Ga$_{4}$Fe (Im$\bar{3}$m) by DFT (r2SCAN) -> crystallographic density D$_{x}$ 6.53 g cm⁻³, signed distance to the hull of all other phases (positive above) 5 meV atom⁻¹, atomization energy per atom 3.28 eV/atom, DOS(E$_{F}$) 0.29 per eV per atom